Calculations on Pt(MeCp)Me3 adsorbed on a free monolayer of MoS2 (coverage 0.72 per nm², intact) with r²SCAN+rVV10 yield a shortest nonbonded distance from adsorbate H to surface S of 2.82 Å.
Calculations on a free pair of neutral chromium and palladium atoms (lowest electronic state found, classical scattering by the repulsive part of the potential, by centre-of-mass energy) with scalar-relativistic PBE0 (remark: not checked against measurements) yield a momentum-transfer cross section (at 100 eV) of 3.83 Å², a momentum-transfer cross section (at 300 eV) of 2.43 Å², a momentum-transfer cross section (at 1000 eV) of 1.37 Å² and a momentum-transfer cross section (at 3000 eV) of 0.724 Å².
Calculations on interstitial lithium (Liᵢ) diffusion in AlAs (path: the lowest for long-range travel, charge +1) with DFT-HSE06 (remark: not checked against measurements) yield a migration barrier of 0.66 eV, a migration volume (positive if pressure raises the barrier) of 2.2 Å³, a slope of the migration barrier with tensile biaxial strain in the (001) plane of -11 meV/%, a slope of the migration barrier with tensile strain under uniaxial stress along [110] (minimum over orientations) of -14 meV/% and a slope of the migration barrier with tensile strain under uniaxial stress along [110] (maximum over orientations) of 3 meV/%.
With HSE06 on r²SCAN+rVV10 geometries, we obtain for polar orthorhombic (Pca21) HfO2 with La on 6.25% of the cation sites and compensating vacancies on 1.56% of the O sites (stress-free, one quasi-random Hf30La2O63 cell, uniform polarization reversal with the polar and spacer layers swapping roles) (remark: another path to the same state is lower) a calculated band gap (at the transition state) of 5.20 eV.
Calculations on the reaction BH2Cl* → BHCl* + H* on Mo(321) with optB88-vdW//rev-vdW-DF2 (remark: not checked against measurements) yield a reaction energy (each species adsorbed separately) of -0.27 eV.
With ωB97X-D3(BJ), we obtain for gaseous Sb(CF3)3⁺ (doublet, cation of: tris(trifluoromethyl)antimony) a zero-point energy of 1.143 eV.
Calculations on a vacancy of W beside an adatom of H in free-standing monolayer 2H-WSe2 with DFT-HSE06 (remark: such sites, shapes and spins missed their lab check) yield a height of the H atom above the sheet's outer atomic plane (charge -2) of 1.11 Å and a Bader charge of the H atom (charge -2) of -0.13 e.
Calculations on a substitutional oxygen dopant in C (Fd3̄m) (with the pure elements as reservoirs) with DFT-HSE06 (remark: not checked against measurements) yield a formation energy with Fermi level at valence band top (charge -2) of 14.59 eV.
Calculations on a hafnium-on-aluminum substitution in NiAl (Pm3̄m) (rich limits set by the pure elements or spontaneous vacancies, ignoring other compounds) with RPBE on r²SCAN geometries (remark: not checked against measurements) yield a solution energy (Ni-rich, Hf from bulk Hf) of -0.51 eV and a solution energy (Al-rich, Hf from bulk Hf) of 0.53 eV.
Calculations on an isolated Cu adatom on a pseudomorphic Mo monolayer on Ru(0001) with transition-state theory on RPBE with r²SCAN+rVV10's prefactor (remark: not checked against measurements; the added element's arrangement is assumed; only a scale, as the barrier is under 3 kT) yield a rate per path of hopping in the easiest direction (100 °C) of 1.6e+11 s⁻¹, a rate per path of hopping in the easiest direction (250 °C) of 3.2e+11 s⁻¹ and a rate per path of hopping in the easiest direction (400 °C) of 4.7e+11 s⁻¹.
With RPBE//r²SCAN+rVV10, we obtain for the reaction C5H7O2* + NH3 → Hacac + NH2* at a full inhibitor layer of acetylacetone (enol) (bound by Hacac → C5H7O2* + ½ H2; 2.7 per nm²) on bare Cu(111) (1.48 nm² cell) (remark: r2SCAN+rVV10 missed its lab check on layers' densities and losses; other bonds change too) a transition-state energy (relative to the separated reactants) of 0.49 eV, a reaction energy (from the separated reactants to the adsorbed products) of 0.22 eV, a reaction energy (from the separated reactants to the separated products) of -0.60 eV and a desorption energy of the gaseous product of -0.81 eV.
Calculations on Mo vacancy in Al5Mo (R-3c) with r²SCAN + dilute-defect thermodynamics (remark: this method missed its lab check on diffusion in compounds) yield an effective (Arrhenius) formation energy at 300 °C (stoichiometric crystal) of 1.24 eV, an effective (Arrhenius) formation energy at 300 °C (0.2 at.% excess Al) of 0.47 eV and an effective (Arrhenius) formation energy at 300 °C (0.2 at.% excess Mo) of 3.23 eV.
With HISS, we obtain for hydrogen interstitial defect in amorphous In-Ga-Zn oxide of metal composition In:Ga:Zn = 2:2:1 (mean over sites) (remark: a learned potential made the glass; not checked against measurements) a transition level below conduction band (+1/-1, counting only the hydride at -1) of -0.60 eV.
With LAK + Landauer transport, we obtain for the C11b WSi2(110) / 4 atomic planes of bcc Ta(110) / C11b WSi2(110) junction (listed from the bottom up, matched at 3:7:3 surface cells, strained by up to 1.9%, each crystal's close-packed rows turned from the last one's by 6° then 6°) (remark: the same calculation in r2SCAN missed its lab check on sharp joins of pure metals; an idealized interface; sensitive to the cell, as the crystal has few channels) a specific resistance of 9.96 fΩ m², a mean electron reflection probability of 56.8 % and a Landauer conductance per area of 0.05704 ×10¹⁵ S/m².
With ωB97X-D3(BJ), we obtain for the gas-phase reaction Ru(C2H5)Cp(CO)2 + Si(NH2)4 → Ru(NHSi(NH2)3)(C2H5)(CO)2 + CpH (second reactant: a molecular model of an amino group; surface modeled: silicon nitride) a Ru-C distance (reacting bond in the first reactant) of 2.25 Å, a Ru-C Mayer bond order (reacting bond in the first reactant) of 1.82, a Hirshfeld charge on the Ru in the first reactant of 0.33 e, a H-N distance (reacting bond in the second reactant) of 1.01 Å and a H-N Mayer bond order (reacting bond in the second reactant) of 0.95.
With DFT-HSE06, we obtain for tetragonal (P42/nmc) ZrO₂:Zn with Zn at a cation-site fraction of 9.38% and compensating V_O at an O-site fraction of 4.69% (stress-free, one quasi-random Zr29Zn3O61 cell) (remark: the same calculation in r2SCAN+rVV10 missed its lab check; the tetragonal cell is distorted, and is tetragonal only on average) a mean static permittivity (at fixed strain) of 27.6, a lowest principal static permittivity (at fixed strain) of 24.5, a middle principal static permittivity (at fixed strain) of 27.7 and a highest principal static permittivity (at fixed strain) of 30.6.
With r²SCAN on r²SCAN+rVV10 geometries, we obtain for a free-standing ZrO₂ slab (parent phase: polar orthorhombic Pca21, orientation: (001), cation layers: 8) (polar axis c, 1×2 cell, with 1 × (O²⁻ added on the positive face and O²⁻ taken off on the negative face) per 53 Å² cell) (remark: not checked against measurements; rough, as the bare film leaves this phase) an energy change from the bare film (per pair of charges put on the faces, negative if favorable) of 2.484 eV.
With rev-vdW-DF2 with HSE06 band edges, we obtain for an arsenic-on-sulfur substitution in wurtzite CdS (P6₃mc) (with the pure elements as reservoirs) (remark: not checked against measurements) a formation energy with Fermi level in mid gap of 2.41 eV and a most stable charge with Fermi level in mid gap of -1 e.
Calculations on the band of the antisymmetric N-H stretch of weakly hydrogen-bonded NH2 bonded to Hf and Si (one mode per cell) at the reacting site after the step N-HfCl3* + NH3 → N-HfCl2(NH2)* + HCl (earlier: HfCl4 binds at N-H and loses Cl as HCl) on β-Si₃N₄(0001) surface terminated with 6.0 NH₂ and 6.0 NH per nm² (1.5 nm² cell) with r²SCAN+rVV10 (remark: such values missed their lab check in r2SCAN+rVV10; the product may have lower forms) yield a harmonic wavenumber of 3583 cm-1 and a harmonic wavenumber with D in place of H of 2642 cm-1.
With LAK on r²SCAN geometries, we obtain for an In atom (bonded to 5 O at 2.10 to 2.23 Å) in amorphous InGaZnO₄ quenched at 270 K/ps (defect-free, quenched sample 4) (remark: such values missed their lab check, which had only other elements; a learned potential made the glass) a quadrupole coupling C_Q of ¹¹⁵In of -63 MHz.
Calculations on the nitrogen–arsenic complex (N_{C}–As_{Si}) in 4H-SiC (4H polytype, charge +1, spin 1/2, on the hexagonal site of C and the quasi-cubic site of Si, about Cs symmetry, nucleus: As with 3 C at 1.92 Å, part of the defect and with the most spin) with DFT-HSE06 (remark: the isotropic part lacks core polarization; in a test radical the isotropic part was over 25% off the all-electron value) yield a principal ⁷⁵As hyperfine value (smallest in size) of 1756 MHz, a principal ⁷⁵As hyperfine value (middle in size) of 1758 MHz and a principal ⁷⁵As hyperfine value (largest in size) of 2224 MHz.
Calculations on perovskite-type SrZrO₃ ((110) film at 0% biaxial strain, space group P-1, pseudocubic axes a ≤ b, single domain at 0 K and fixed strain) with r²SCAN+rVV10 with PBEsol's Born charges and ε∞ (remark: not checked against measurements) yield a mean static permittivity of 34.5, a static permittivity normal to the film of 35.1, a static permittivity along a of 36.4, a static permittivity along b of 33.9 and a static permittivity along c of 33.2.
Calculations on surface decomposition of CH₃CHNCH₃* to CH₃CNCH₃* + H* on the Al termination of RuAl(100) with rev-vdW-DF2 yield a C-H distance in the transition state (breaking bond) of 1.59 Å, a magnitude of the transition state's imaginary frequency (rigid slab) of 727 cm-1, a net Bader charge on the adsorbate in the transition state of -1.59 e and a zero-point correction to the forward barrier of -0.14 eV.
With r²SCAN+rVV10, we obtain for isolated Cu_ad on Co(0001) (biaxial tension, ε = 1.5%) (remark: this method missed its lab check on metal adatoms) an adsorption energy from the free atom (negative if bound) of -3.364 eV.